Crystal & Symmetry & Method & Theoretical Eg (direct) [eV] \\
\hline
MnHfN₂ & Pna2₁ & DFT-HSE06 & 3.22 \\